dizinc pyrophosphate (Zn2P2O7) (C2/c)
functional: HSE06 hybrid DFT
ΔHf: -2.11 eV atom⁻¹
experimental value: formation enthalpy -600 kcal/mol, or -2.365 eV/atom (single crystal, 298.15 K)

AgF6Mn (P-1)
functional: HSE06 hybrid DFT
ΔHf: -1.95 eV atom⁻¹

AgSn2Te3 (P4/mmm)
functional: r2SCAN meta-GGA
ΔHf: -0.17 eV atom⁻¹

C2In2Ta3 (P-3m1)
functional: r2SCAN meta-GGA
ΔHf: -0.48 eV atom⁻¹

TiWC2 (I41/amd)
functional: r2SCAN meta-GGA
ΔHf: -0.50 eV atom⁻¹

Cs3Sb4Sn2Ta14W8 (C2/m)
functional: r2SCAN+rVV10
ΔHf: -0.15 eV atom⁻¹

ordered CaSe0.75S0.25 (Pm-3m)
functional: r2SCAN+rVV10
ΔHf: -2.36 eV atom⁻¹

silver(III) fluoride (AgF3) (P6122)
functional: r2SCAN meta-GGA
ΔHf: -1.16 eV atom⁻¹

Zn8In3Ga5O20 (P63/mmc)
functional: r2SCAN meta-GGA
ΔHf: -1.83 eV atom⁻¹

Sr2Pt5B2 (P4/mmm)
functional: DFT-LDA
ΔHf: -0.56 eV atom⁻¹

ordered WSe1.5S0.5 (Cm)
functional: r2SCAN meta-GGA
ΔHf: -0.68 eV atom⁻¹

TaMo2C3 (P-62m)
functional: r2SCAN meta-GGA
ΔHf: -0.19 eV atom⁻¹

BaPt4Sm (F-43m)
functional: r2SCAN meta-GGA
ΔHf: -0.94 eV atom⁻¹

monoclinic disilver carbonate
functional: r2SCAN meta-GGA
ΔHf: -0.85 eV atom⁻¹
experimental value: formation enthalpy -121 kcal/mol (298 K)

AlCd2Pt5Si7 (P3m1)
functional: r2SCAN meta-GGA
ΔHf: -0.47 eV atom⁻¹

TlSr2MoReTcO12 (C2/c)
functional: r2SCAN meta-GGA
ΔHf: -2.22 eV atom⁻¹

Al4C4Th (I4)
functional: r2SCAN meta-GGA
ΔHf: -0.33 eV atom⁻¹

MnO4Sb (Cmmm)
functional: r2SCAN+U
ΔHf: -1.83 eV atom⁻¹

TiO2 (C2/m)
functional: r2SCAN+U
ΔHf: -3.28 eV atom⁻¹
experimental value: TiO2 (TiO2 type): formation enthalpy -945 kJ/mol

Co3GaGe2V2W (Imm2)
functional: r2SCAN meta-GGA
ΔHf: -0.23 eV atom⁻¹

CdLi2Se4Si (P-421m)
functional: r2SCAN meta-GGA
ΔHf: -0.94 eV atom⁻¹

FeSiY (Pnma)
functional: r2SCAN meta-GGA
ΔHf: -0.52 eV atom⁻¹

mercury(II) selenide (HgSe) (Pm-3n)
functional: r2SCAN+rVV10
ΔHf: -0.10 eV atom⁻¹
experimental value: HgSe (F-43m): formation enthalpy -0.308 eV/atom (298 K)

C2MgN2Ti3 (R-3m)
functional: r2SCAN meta-GGA
ΔHf: -1.25 eV atom⁻¹

N8Zr7 (Fmm2)
functional: DFT-LDA
ΔHf: -1.99 eV atom⁻¹

Ag2CdS3SeSn (Cm)
functional: r2SCAN+rVV10
ΔHf: -0.42 eV atom⁻¹

K2O5Th2 (C2/m)
functional: r2SCAN meta-GGA
ΔHf: -3.10 eV atom⁻¹

Ge3HfO8 (P2/c)
functional: r2SCAN meta-GGA
ΔHf: -2.29 eV atom⁻¹

LuZrCo2Si2 (P21/m)
functional: DFT (PBEsol)
ΔHf: -0.87 eV atom⁻¹

GeLa2O4S (Pbcm)
functional: HSE06 hybrid DFT
ΔHf: -2.76 eV atom⁻¹

AlGe14As (R3m)
functional: r2SCAN meta-GGA
ΔHf: -0.01 eV atom⁻¹

Bi2O4Sr (C2/m)
functional: HSE06 hybrid DFT
ΔHf: -1.69 eV atom⁻¹